Compound & System & Functional & Remark & Segregation energy from a substitutional site in bulk CoAl (negative if bound) [eV] \\
\hline
Al in place of Co at the CoAl(110) / 3C-SiC(111) (Si-terminated) coincidence interface & substituting on the most open Co site, one antisite atom per 0.90 nm², matched at 8:11 surface cells, rotated by 12.4°, SiC strained by 3.1% and -3.3% & r²SCAN & not checked against measurements; an idealized interface, with no sites tried inside the SiC; the host has moments that may be an artifact; may not be fully relaxed; the interface was relaxed in a higher electronic state & -1.11 \\